Within r2SCAN+rVV10, MgCuAs (space group P4/nmm) is found to have a D_calc of 5.55 g/cc, an E_hull (compound itself excluded from the hull) of 14 meV per atom and a cohesion energy of 3.43 eV per atom.
Cs4CdNi3F12 (space group No. 166) was studied in r2SCAN+U, where its D_calc equals 5.21 g/cc and its E_hull (compound itself excluded from the hull) equals -7 meV per atom.
In experiments on MnBr2 (CdI2 type, P-3m1), the cohesive energy is 209.4 kcal/mol, or 3.027 eV per atom. In experiments on MnBr2 (P-3m1), the density is 4.385 g/cm³ (298 K, specific gravity 25/4 C). Within r2SCAN+rVV10, MnBr2 (space group C2/m) is found to have a D_calc of 4.58 g/cc, an E_hull (compound itself excluded from the hull) of 22 meV per atom and a cohesion energy of 3.34 eV per atom.
Within r2SCAN+U, KVCl3 (space group P63/mmc) is found to have a D_calc of 2.58 g/cc and an E_hull (compound itself excluded from the hull) of -7 meV per atom.
Within PBE, Na3Ge (space group No. 194) is found to have a D_calc of 2.11 g/cc, a cohesion energy of 1.76 eV per atom and an electronic DOS g(E_F) of 0.97 per eV per atom.
ScBC (space group No. 194) was studied in r2SCAN+rVV10, where its D_calc equals 4.22 g/cc, its E_hull (compound itself excluded from the hull) equals 29 meV per atom and its electronic DOS g(E_F) equals 0.11 per eV per atom.
Zn2PN3 (space group Imm2) was studied in r²SCAN, where its D_calc equals 5.42 g/cc, its E_hull (compound itself excluded from the hull) equals 89 meV per atom and its cohesion energy equals 3.91 eV per atom.
Within r²SCAN, CsNdNb2O7 (space group No. 123) is found to have a D_calc of 5.58 g/cc and an E_hull (compound itself excluded from the hull) of 41 meV per atom.
NdRuB2 (space group No. 62) was studied in PBE, where its D_calc equals 8.30 g/cc, its E_hull (compound itself excluded from the hull) equals 67 meV per atom and its electronic DOS g(E_F) equals 0.84 per eV per atom.
KCa2Mg2As3 (space group No. 166) was studied in r2SCAN+rVV10, where its D_calc equals 3.13 g/cc and its cohesion energy equals 3.29 eV per atom.
Within r²SCAN, KCu3Co4O12 (space group No. 204) is found to have a D_calc of 6.15 g/cc, an E_hull (compound itself excluded from the hull) of 112 meV per atom, a cohesion energy of 4.28 eV per atom and an electronic DOS g(E_F) of 0.48 per eV per atom.
Cs2LiScCl6 (space group P-3m1) was studied in r2SCAN+rVV10, where its D_calc equals 3.22 g/cc, its E_hull (compound itself excluded from the hull) equals 6 meV per atom and its cohesion energy equals 3.99 eV per atom.
Within r²SCAN, BaBi2O6 (space group P-31m) is found to have a D_calc of 6.87 g/cc, an E_hull (compound itself excluded from the hull) of -10 meV per atom and a cohesion energy of 4.12 eV per atom.
Within r²SCAN, MnRuF6 (space group No. 148) is found to have a D_calc of 4.34 g/cc, an E_hull (compound itself excluded from the hull) of -18 meV per atom and a cohesion energy of 4.22 eV per atom.
Measurements on MnO(OH) (monoclinic, P21/c) find a density of 4.2 g/cm³. MnO(OH) (space group Pmn21) was studied in r2SCAN+U, where its D_calc equals 4.29 g/cc.
MgGe(BO3)2 (space group No. 13) was studied in r²SCAN, where its D_calc equals 4.12 g/cc, its E_hull (compound itself excluded from the hull) equals 50 meV per atom and its cohesion energy equals 5.93 eV per atom.
EuIrGe (space group No. 62) was studied in r²SCAN, where its D_calc equals 11.73 g/cc, its E_hull (compound itself excluded from the hull) equals 17 meV per atom, its cohesion energy equals 5.12 eV per atom and its electronic DOS g(E_F) equals 1.05 per eV per atom.
Within r²SCAN, ScCo5 (space group No. 216) is found to have a D_calc of 7.51 g/cc, a cohesion energy of 4.70 eV per atom and an electronic DOS g(E_F) of 0.866 per eV per atom.
Within r2SCAN+rVV10, Rb2RaMgBr6 (space group No. 225) is found to have a D_calc of 3.84 g/cc, an E_hull (compound itself excluded from the hull) of 123 meV per atom and a cohesion energy of 3.36 eV per atom.
NaSnF3 (space group No. 186) was studied in r²SCAN, where its D_calc equals 3.73 g/cc and its cohesion energy equals 4.01 eV per atom.
In experiments on AgCl (Fm-3m), the density is 5.56 g/cm³ (single crystal, 293 K) and the cohesive energy is 127 kcal/mol (six-coordinate structure). Within r²SCAN, TlI-type AgCl is found to have a D_calc of 5.83 g/cc, an E_hull (compound itself excluded from the hull) of 30 meV per atom and a cohesion energy of 2.70 eV per atom.
LiCrH2 (space group No. 12) was studied in r²SCAN, where its D_calc equals 2.96 g/cc, its cohesion energy equals 2.58 eV per atom and its electronic DOS g(E_F) equals 0.10 per eV per atom.
CoAlSi (space group No. 64) was studied in r²SCAN, where its D_calc equals 4.78 g/cc, its E_hull (compound itself excluded from the hull) equals 87 meV per atom, its cohesion energy equals 4.67 eV per atom and its electronic DOS g(E_F) equals 0.13 per eV per atom.
Within PBE, PrCr2B6 (space group No. 71) is found to have a D_calc of 5.99 g/cc and an electronic DOS g(E_F) of 0.48 per eV per atom.
Mn2Co2Ga (space group R-3m) was studied in r²SCAN, where its D_calc equals 8.03 g/cc, its cohesion energy equals 3.93 eV per atom and its electronic DOS g(E_F) equals 0.582 per eV per atom.
LuHBr2 (space group R3m) was studied in r2SCAN+rVV10, where its D_calc equals 6.68 g/cc, its E_hull (compound itself excluded from the hull) equals -33 meV per atom and its cohesion energy equals 4.14 eV per atom.
Mg2MnPBr3 (space group No. 25) was studied in r²SCAN, where its D_calc equals 3.17 g/cc and its cohesion energy equals 3.28 eV per atom.
RbMn4O8 (space group C2/m) was studied in r²SCAN, where its D_calc equals 5.11 g/cc, its cohesion energy equals 4.87 eV per atom and its electronic DOS g(E_F) equals 0.16 per eV per atom.
Rh4Pt2Hg7Pb5 (space group Cm) was studied in r2SCAN+rVV10, where its D_calc equals 14.14 g/cc, its E_hull (compound itself excluded from the hull) equals 47 meV per atom, its cohesion energy equals 3.22 eV per atom and its electronic DOS g(E_F) equals 0.42 per eV per atom.
Within PBE, RbBF4 (space group No. 216) is found to have a D_calc of 2.34 g/cc, an E_hull (compound itself excluded from the hull) of 75 meV per atom and a cohesion energy of 4.90 eV per atom.
Within r²SCAN, Sc2Zr3N6 (space group No. 12) is found to have a D_calc of 5.26 g/cc, an E_hull (compound itself excluded from the hull) of 76 meV per atom and a cohesion energy of 6.77 eV per atom.
Experiment gives Mo2B (I4/mcm) a density of 9.26 g/cm³ (tetragonal). CuAl2-type Mo2B was studied in PBE, where its D_calc equals 9.17 g/cc, its E_hull (compound itself excluded from the hull) equals 20 meV per atom, its cohesion energy equals 6.61 eV per atom and its electronic DOS g(E_F) equals 0.73 per eV per atom.